Computed values

crystal  space group  system  theory  dilatation ΔV/V [%]
1T-PtSe₂  P3̄m1, No. 164  2 GPa  PBE+D3(BJ)  -2.783
WMoO₆  P4/mmm, No. 123  16 GPa  r²SCAN  -5.641
Hf4ZrN5  R-3m  at 15 GPa  GGA-PBEsol  -4.622
wurtzite CdTe  -  0.5 GPa  GGA-PBEsol  -1.169
Sr₂HfZrO₆  P4/mmm, No. 123  4 GPa  GGA-PBEsol  -2.211
Ni2Ge  P63/mmc  at 6 GPa  r²SCAN  -2.818
ScInO₃  R32, No. 155  4 GPa  GGA-PBEsol  -2.144
β-Si₃N₄  -  3 GPa  GGA-PBEsol  -1.202
MoReSe₄  P6̄m2, No. 187  6 GPa  PBE+D3(BJ)  -8.036
TeMoO₆  P4/mmm, No. 123  1.5 GPa  GGA-PBEsol  -0.785
PbSiP₂  R3m, No. 160  1 GPa  rev-vdW-DF2  -3.633
Si₃GeSn₂  I4̄m2, No. 119  2 GPa  GGA-PBEsol  -2.761
InBN₂  R3m, No. 160  2 GPa  GGA-PBE  -1.247
Lu₂ScAlO₆  I4/m, No. 87  9 GPa  r²SCAN  -4.193
PbAl₂HfO₆  P4/mmm, No. 123  6 GPa  GGA-PBEsol  -2.666
LuY₂O₄Cl  P4/mmm, No. 123  9 GPa  GGA-PBE  -11.35
LaPd₂Ge₂  I4/mmm, No. 139  6 GPa  GGA-PBE  -5.009
WS₃  P6/mmm, No. 191  6 GPa  GGA-PBEsol  -6.809
Si₃C₂Sn  P3m1, No. 156  4 GPa  rev-vdW-DF2  -5.615
AlB₇P₈  P6̄m2, No. 187  6 GPa  PBE+D3(BJ)  -11.99
HfZr₂TiO₈  P4̄m2, No. 115  16 GPa  GGA-PBEsol  -6.730
WReSe₄  P6̄m2, No. 187  3 GPa  PBE+D3(BJ)  -5.161
NiZnSn₂  P3̄m1, No. 164  5 GPa  GGA-PBEsol  -4.886
Pb₂TiSnO₆  P4/mmm, No. 123  9 GPa  GGA-PBE  -4.946
LaLuAl2O6  I-42m  at 6 GPa  GGA-PBE  -2.908
SrMgVO₄  I4mm, No. 107  5 GPa  GGA-PBE  -3.352
Fe2Co2PdPtMnNi  R3m  at 12 GPa  GGA-PBE  -8.826
hexagonal Nb₅Si₃  -  2 GPa  GGA-PBE  -1.049
3R-InSe  -  1.5 GPa  PBE+D3(BJ)  -4.664
VReSTe3  P3m1  at 4 GPa  r²SCAN+D3(BJ)  -8.406
Ti₅Nb₂C₃N₄  R3m, No. 160  16 GPa  GGA-PBE  -5.130
HfGeO₄  P4̄m2, No. 115  8 GPa  GGA-PBE  -4.880